DFT results

Formula, Space group, Case, Theory, Remark, Result
reaction Al(dmap)(CH3)2* → Al(dmap)(CH3)* + CH3* on Al-terminated θ-CuAl2(001) precovered with 3.3 dmap per nm², -, "1.83 nm² cell, dmap: 1-dimethylamino-2-propoxide", optB88-vdW//rev-vdW-DF2, "the same calculation in rev-vdW-DF2 missed its lab check on clean surfaces' barriers; the surface itself rearranges; the layer rearranges into a higher form than its reference, and a lower one may exist; it binds differently on the clean surface; the clean surface's cell may differ in width", "energy of the transition state less that on the clean surface, both relative to the gas 2.79 eV"
amorphous Co35Al65, -, "melt-quenched, begun with parallel moments, atoms at rest", LDA + Kubo-Greenwood on PBEsol geometries, the same calculation in PBEsol missed its lab check on glasses; a learned potential made the glass, residual resistivity of one spin channel alone (spin parallel to the starting moments) 390 μΩ cm; residual resistivity of one spin channel alone (spin antiparallel to the starting moments) 390 μΩ cm
hydrolytic ring opening of the silicon nitride model cluster Si(NH2)2NH(SiH2NH)3 at the Si–N bond of Si(NH2)2-NH with H3PO4 assistance in aqueous solution, -, "associative pathway, 3 additional explicit waters, etchant concentration 1 mol/L", ωB97M-V/SMD//B3LYP-D4, this method missed its lab check, electronic energy of the sixth intermediate relative to the separated reactants (adduct) -123.7 kJ/mol; electronic energy of the seventh transition state relative to the separated reactants (H transfer) -96.8 kJ/mol; electronic energy of the seventh intermediate relative to the separated reactants (adduct) -116.5 kJ/mol; electronic energy of the eighth transition state relative to the separated reactants (Si-N breaks) -90.9 kJ/mol; electronic energy of the product complex relative to the separated reactants -170.8 kJ/mol
hexagonal lanthanum(III) oxide, -, "vacancy-aluminum pair (V_O–Al_La), charge 0, on the O site with 4 La at 2.37 to 2.45 Å, atom: O with 5 La at 2.38 to 2.87 Å, 3.4 Å from the defect", r²SCAN, -, Bader charge of O (ground state) -1.41 e; change in the Bader charge of O (from the perfect crystal) 0.03 e
silicon, -, "lithium-platinum pair (Li_i–Pt_Si), charge -1, Cs symmetry, atom: the defect's Li, with 1 Pt and 9 Si as neighbours", r²SCAN, the ground state's spin is unsure, "single-atom (Einstein) wavenumber (stiffest axis, with all other atoms held) 463 cm-1; single-atom (Einstein) wavenumber (middle axis, with all other atoms held) 395 cm-1; single-atom (Einstein) wavenumber (softest axis, with all other atoms held) 394 cm-1"
CoH(PF3)4(ads) → CoH(PF3)3(ads) + PF3(ads) on mixed-terminated (Co/Si) CoSi2(110), -, -, harmonic transition-state theory on r²SCAN+rVV10//rev-vdW-DF2, the same calculation in rev-vdW-DF2 missed its lab check on barriers, "log10 of the forward rate constant in s⁻¹ (200 °C) -3.3; log10 of the forward rate constant in s⁻¹ (300 °C) -0.3; log10 of the forward rate constant in s⁻¹ (400 °C) 1.9; log10 of the backward rate constant in s⁻¹ (300 °C, per site at unit coverages) -23.4; log10 of the reaction probability per collision from the gas (300 °C) -12.6"
Cu, Fm-3m, "ordered alloy with Pb on 1 of 16 Cu sites, neutral Cu15Pb cell of symmetry Im-3m, in tension along [110], other stresses relaxed", RPBE, -, true tensile stress (at 8.1% tensile strain) 2.97 GPa; true tensile stress (at 8.8% tensile strain) 2.86 GPa; true tensile stress (at 10% tensile strain) 2.44 GPa
tantalum disilicide, No. 180, "vacancy-mediated scandium diffusion, replacing tantalum, with a tantalum-site vacancy as its partner", PBEsol on r²SCAN geometries, the same calculation in r2SCAN missed its lab check; an upper bound, activation energy of diffusion at a fixed vacancy concentration 5.62 eV
AlH(CH3)2 adsorbed on Al-terminated Al3Ta(110) precovered with 8.6 CH3 per nm², -, 1.4 nm² cell, RPBE//rev-vdW-DF2, the same calculation in rev-vdW-DF2 missed its lab check on clean surfaces; an adsorbed state may be short-lived; the layer has a lower arrangement that the search missed, adsorption energy (negative if bound) 0.03 eV
solid Mg(C12H27N2Si)2 (C12H27N2Si has SMILES CC(C)(C)[N-][Si](C)(C)CN1CCCCC1), -, "P21/c phase, molecular solid, 4 formula units in each primitive cell", r²SCAN+rVV10//rev-vdW-DF2, the same calculation in rev-vdW-DF2 missed its lab check on differences between like compounds, static sublimation energy (no vibrations) 158.6 kJ/mol; sublimation enthalpy at 298 K (estimated as the static energy minus 2RT) 153.7 kJ/mol
β-silicon nitride, No. 176, "phosphorus-magnesium pair (P_Si–Mg_Si), charge +1, spin 1, about C1 symmetry, nucleus: Si with 4 N at 1.71 to 1.74 Å, 1.74 Å from the atom with the most spin", r²SCAN on HSE06 geometries, the isotropic part lacks core polarization, isotropic ²⁹Si hyperfine coupling a 13.8 MHz; axial ²⁹Si hyperfine coupling b (A∥ = a + 2b) 0.15 MHz
bixbyite In2O3, Ia-3, "Ga on In's site next to Mo on In's site, charge +1, spin 1, on the In site with 6 O at a mean 2.18 Å and the In site with 6 O at a mean 2.19 Å, about C1 symmetry, nucleus: In with 6 O at 2.13 to 2.26 Å, 3.38 Å from the atom with the most spin", r²SCAN on HSE06 geometries, the isotropic part lacks core polarization, isotropic ¹¹⁵In hyperfine coupling a 138 MHz; axial ¹¹⁵In hyperfine coupling b (A∥ = a + 2b) 2.15 MHz